Computed values

ScRh on β-Ga2O3(001) was studied in r²SCAN, where its interface energy equals -2.33 J/m².